DFT results

r²SCAN+rVV10 with HSE06 band edges run on orthorhombic Ba2PdF6(100)/cubic SrTiO3(100) stack finished: valence offset (film less substrate) = 0.0522 eV, conduction offset (film less substrate) = 0.741 eV
r²SCAN+rVV10 run on Fm-3m Al(110) on Cm AlGa3N4(010) [wurtzite (11-20)] (remark: this method failed a lab check: work of separation) finished: work of separation = 1.90 J/m²
r²SCAN+rVV10 run on film of monoclinic Y2GeO5(10-1) on hexagonal MoTe2(0001) finished: work of separation = 0.342 J/m², shortest distance across = 3.28 Å, interface dipole = 0.372 eV
r²SCAN+rVV10 run on Ag(111) bonded to Mg2SiO4(100) (remark: this method failed a lab check: a work of adhesion's change between two substrates) finished: work of separation = 0.740 J/m², work of adhesion (at most twice the metal's surface energy) = 0.737 J/m², contact angle = 114 degrees
r²SCAN+rVV10 run on film of tetragonal Sn(101) on cubic TmMg(110) finished: work of separation = 2.12 J/m², shortest distance across = 2.89 Å, contact potential = 0.346 eV
r²SCAN+rVV10 run on I4/mmm Ba4Sb2O(001) on Immm Na2PtO2(011) finished: work of separation = 0.905 J/m², shortest distance across = 2.70 Å, interface dipole = 2.19 eV
r²SCAN+rVV10 run on film of trigonal La2O2Se(0001) on cubic HfO2(111) finished: work of separation = 1.67 J/m², shortest distance across = 2.08 Å, interface dipole = -1.51 eV
r²SCAN+rVV10 with HSE06 band edges run on tetragonal HgI2(001)/stannite Cu2CdSnTe4(001) stack finished: valence offset (film less substrate) = -1.64 eV, conduction offset (film less substrate) = -0.387 eV
r²SCAN+rVV10 run on film of hexagonal MnTe(11-20) on cubic AlAs(110), fit 3 finished: work of separation = 0.535 J/m², shortest distance across = 2.62 Å, interface dipole = -0.0843 eV
r²SCAN+rVV10 run on film of pyrite CoS2(100) on fcc Cu(100), fit 2 finished: work of separation = 1.39 J/m², shortest distance across = 2.20 Å, contact potential = -0.0530 eV
r²SCAN+rVV10 with HSE06 band edges run on tetragonal AgGaSe2(101)/orthorhombic Cs2Se3(110) stack finished: valence offset (film less substrate) = -0.559 eV, conduction offset (film less substrate) = -0.809 eV
r²SCAN+rVV10 run on film of face-centered cubic Ag(111) on α-AlAsO4(0001) finished: shortest distance across = 2.32 Å, interface dipole = -0.261 eV